W3MoSi2C6 (P3m1), neutral C vacancy (site 6 of 6), 48-atom cell; HSE06; density of states N(E) averaged over approximately E$_{F}$ ± 0.4 eV: 0.336 states/eV per atom
Co$_{4}$HfGe$_{6}$ (I$\bar{4}$2m, #121), Zn substituting for Ge (site 1 of 2), 1 out of 18; GAM; density of states N(E) averaged over approximately E$_{F}$ ± 0.4 eV: 0.505 states/eV per atom
Ta$_{2}$TiSi$_{6}$ (C222, #21); v2-sregTM; density of states N(E) averaged over approximately E$_{F}$ ± 0.4 eV: 0.268 states/eV per atom
CrTa$_{3}$ (P4/mmm, #123); AM05; density of states N(E) averaged over approximately E$_{F}$ ± 0.4 eV: 1.150 states/eV per atom